DFT results

[DFT-PBE] Al2Li3 (R-3m, rhombohedral): E_form = -0.19 eV/atom